DFT results

transition-state theory on r2SCAN+rVV10 gives one He atom in a-SiO$_2$ with a low mass density (in the limiting constriction of one cell, whose centre lies 3.31 Å from the nearest atom of the undistorted network, shortest contact 3.30 Å for He···O) (remark: not checked against measurements; the glass is a bond-switching model; may be far too high, as there is hardly a barrier; the top is approximate, as no saddle converged; uncertain by an order of magnitude or more; a real film may be far more permeable) a log10 permeability coefficient (mol m⁻¹ s⁻¹ Pa⁻¹) for that cell at 25 °C, dilute gas of -11.7, a log10 permeability coefficient (mol m⁻¹ s⁻¹ Pa⁻¹) for that cell at 200 °C, dilute gas of -11.7, a log10 permeability coefficient (mol m⁻¹ s⁻¹ Pa⁻¹) for that cell at 400 °C, dilute gas of -11.6 and a log10 permeability coefficient (mol m⁻¹ s⁻¹ Pa⁻¹) for that cell at 900 °C, dilute gas of -11.6.
transition-state theory on r2SCAN on r2SCAN+rVV10 geometries gives one triplet O2 molecule in low-k organosilicate glass (SiCOH) with a 2:3 CH3:Si ratio (Si$_{27}$C$_{18}$O$_{45}$H$_{54}$ supercell) (remark: not checked against measurements; the glass is a bond-switching model; the search can miss sites where the gas takes an electron or reacts; uncertain by an order of magnitude or more; a real film may be far more permeable; in some cells what the saddle joins is unconfirmed, or the top is approximate, as no saddle converged, or the gas only turns or shifts at the saddle) a log10 permeability in mol/(m s Pa) at 25 °C (dilute-gas limit, median of 5 cells) of -19.5, a log10 permeability in mol/(m s Pa) at 200 °C (dilute-gas limit, median of 5 cells) of -17.5 and a log10 permeability in mol/(m s Pa) at 400 °C (dilute-gas limit, median of 5 cells) of -16.5.